DFT results

the gas-phase dissociative electron attachment e⁻ + Al(SH)2 → Al(SH) + SH⁻ / PBE0-D3(BJ)//ωB97X-D3(BJ) (remark: not checked against measurements) / minimum energy thermochemically required for the reaction at 0 K: 0.23 eV